Simulation summary

Task: estimate the r2SCAN meta-GGA result for Hf₂NbVN₄ (Cm).
Answer: density of states within about 0.2 eV of the Fermi level 0.225 states/eV per atom

Task: estimate the r2SCAN meta-GGA result for HfPt₃Pd₄ (Immm).
Answer: formation energy -0.6 eV/atom

Q: What does DFT-LDA give for the (112̄0) surface plane of Ca₂MgS₃ (P3̄m1) (9.7-Å-thick slab) (remark: doubtful: it includes the strain energy of another functional's geometry)?
A: The surface energy is 1.1 J/m2.

Q: What does DFT (PBEsol) give for the (010) surface plane of LaPTe (Pnma) (8.0-Å-thick slab)?
A: The electron affinity is 4.2 eV.

Task: estimate the DFT (PBEsol) result for the (001) surface of Ca2AgN (Cmcm) (4.9 Å film).
Answer: work function 2.7 eV

Task: estimate the HSE06 hybrid DFT result for a nitrogen-on-carbon substitution in rhombohedral trinickel carbide (substituted fraction x = 1/8).
Answer: density of states within about 0.4 eV of the Fermi level 0.352 states/eV per atom

Q: What does DFT (PBEsol) give for the (101) surface plane of Rb₂TeO₂F₄ (I4/m) (10.2-Å-thick slab)?
A: The ionization energy is 6.4 eV.

Task: estimate the HSE06 hybrid DFT result for the (110) surface plane of CsAuC₂ (P4/mmm) (16.7-Å-thick slab).
Answer: surface energy 0.1 J/m2

Task: estimate the v2-sregTM result for the (010) surface plane of VRh₅ (Cmmm) (16.9-Å-thick slab).
Answer: computed band gap 0.0 eV

Task: estimate the rev-vdW-DF2 result for LaPdZnGe₂ (I4̄m2).
Answer: density of states within about 0.4 eV of the Fermi level 0.267 states/eV per atom

Task: estimate the HSE06 hybrid DFT result for CoAgAl₂ (I4̄m2) (remark: doubtful: it includes the strain energy of another functional's geometry).
Answer: formation energy 0.0 eV/atom

Task: estimate the r2SCAN meta-GGA result for a (100)-oriented film of WPd₃ (approximately 9 Å in thickness, {0001}-oriented with respect to the parent hexagonal axes).
Answer: density of states within about 0.2 eV of the Fermi level 0.790 states/eV per atom

Task: estimate the r²SCAN+D3(BJ) result for ordered PtS₀.₅Se₁.₅ (Pm).
Answer: volume 21 Å³/atom

Task: estimate the r2SCAN meta-GGA result for a phosphorus-on-carbon substitution (site 2 of 2) in Si₈C₇Ge (F4̄3m) (substituted fraction x = 1/28) (remark: doubtful).
Answer: substitution energy 0.8 eV

Task: estimate the HSE06 hybrid DFT result for a 2D sheet of YFeF₆ (C2/m) (N = 2 layers).
Answer: net magnetic moment 0.6 μB/atom

Task: estimate the DFT (PBEsol) result for a hafnium-on-vanadium substitution in VZn₇ (Fm3̄m) (substituted fraction x = 1/4).
Answer: substitution energy -0.1 eV

Task: estimate the r2SCAN meta-GGA result for CuGaTe2 (P3m1).
Answer: lattice constant a 4.265 Å, lattice constant c 7.002 Å, density 5.849 g/cm³, mean distance to the nearest neighbour 2.568 Å and shortest distance between two atoms 2.540 Å
In the lab, CuGaTe2 (chalcopyrite, I-42d) shows a density of 5.99 g/cm³.

Task: estimate the HSE06 hybrid DFT result for SnGe₂Te₃ (P3m1).
Answer: computed smallest direct gap 0.868 eV

Q: What does DFT (PBEsol) give for a nickel-on-rhodium substitution in AcRhH₆ (R3̄m) (substituted fraction x = 1/4)?
A: The substitution energy is 1.4 eV.

Q: What does HSE12s give for a sheet of SnMoSe3Te (Pm) (2 layers)?
A: The computed band gap is 0.0 eV.

Task: estimate the DFT (PBEsol) result for IrCo (R-3m).
Answer: net magnetic moment 0.8 μB/atom

Q: What does DFT (PBEsol) give for the (100) surface plane of La₃RhAu (Cmcm) (8.2-Å-thick slab)?
A: The density of states within about 0.2 eV of the Fermi level is 1.130 states/eV per atom.

Q: What does HSE06 hybrid DFT give for the (001) surface plane of SrAg₂Te₂ (C2/c) (13.5-Å-thick slab)?
A: The mean distance to the nearest neighbour is 2.903 Å, the distance between the film's outermost nuclei is 11.19 Å and the shortest distance between two atoms is 2.718 Å.

Q: What does r²SCAN+SOC give for a neutral Ir vacancy in Zr3IrN (Cmcm) (30-atom cell)?
A: The density of states within about 0.4 eV of the Fermi level is 0.605 states/eV per atom.